DFT results

amorphous HfO2 with 6.7 OH per nm², reaction [C7H7N]H* + Hf(NMe2)4 → [C7H7N]Hf(NMe2)3* + HNMe2 (Hf(NMe2)4 = tetrakis(dimethylamido)hafnium) at a full inhibitor layer of p-toluidine (bound by toluidine + OH* → C7H8N* + H2O; 4.2 per nm²), 1.19 nm² cell, gas at 10 Pa; transition-state theory on HSE06-D3(BJ)//r2SCAN+rVV10 (remark: not checked against measurements; from a constrained structure, not a true saddle; one patch of a glass that a learned potential made; with estimated vibrations); log10 of the rate constant of the reaction from the adsorbed state in s⁻¹ (250 °C): -39.5